First-principles data

free-standing (101)-cut membrane of rutile-structured TiO2 (P42/mnm) comprising 6 cationic layers, without adsorbed species | r2SCAN+rVV10 (remark: not checked against measurements) | surface stress along the cell's 4.58 Å edge (positive if tensile): 0.29 N/m | surface stress perpendicular to the cell's 4.58 Å edge (positive if tensile): 0.20 N/m | magnitude of the shear surface stress along the cell's 4.58 Å edge: 0.04 N/m